SnSiP2 [I-42d] was studied in HSE06, where its average volume per atom equals 21.4 Å3/atom.
Within PET-OMat-S+D3(BJ) (machine-learned potential), AgInTeS [No. 24] is found to have an average volume per atom of 28.4 Å3/atom.
Within BEEF-vdW, the Np-Ga compound NpGa3 [No. 123] (remark: not the ground state) is found to have an average volume per atom of 20.0 Å3/atom.
Within r2SCAN, CsRbK2Pt2Te4 [No. 5] (biaxial ε_∥ = -0.5%, (010) plane) is found to have an average volume per atom of 34.9 Å3/atom.